First-principles data

Task: estimate the RPBE//rev-vdW-DF2 result for HN(CH3)2_ads → N(CH3)2_ads + H_ads on silicon-terminated tetragonal WSi2(112).
Answer: activation barrier from the adsorbed reactant 1.02 eV and energy of the transition state relative to the gas-phase reactant 0.32 eV

Task: estimate the rev-vdW-DF2 result for solid C6H18Ge2S (SMILES [CH3][Ge]([CH3])([CH3])[S][Ge]([CH3])([CH3])[CH3]) (molecular solid, C2/c, 2 f.u. per primitive cell, assumed isostructural with the silicon analogue) (remark: this method missed its lab check on differences between like compounds; probably too high, as the crystal has no thermal expansion or disorder).
Answer: sublimation entropy at 298 K and 1 bar 206 J/(mol K)

Task: estimate the harmonic transition-state theory on optB88-vdW//rev-vdW-DF2 result for the decomposition of chemisorbed or physisorbed NH2NH to surface-bound NHNH and H on N/Ti-terminated TiN(100) (remark: the same calculation in rev-vdW-DF2 missed its lab check on barriers).
Answer: log10 of the forward rate constant in s⁻¹ (200 °C) 1.9, log10 of the forward rate constant in s⁻¹ (300 °C) 3.8, log10 of the forward rate constant in s⁻¹ (400 °C) 5.1 and log10 of the backward rate constant in s⁻¹ (300 °C, per site at unit coverages) 6.3

Task: estimate the r²SCAN-D4//ωB97X-D3(BJ) result for the gas-phase dissociative ionization e⁻ + AlMe(SiMe3) → AlMe⁺ + SiMe3 + 2 e⁻ (remark: not checked against measurements).
Answer: thermochemical threshold energy at 0 K 9.11 eV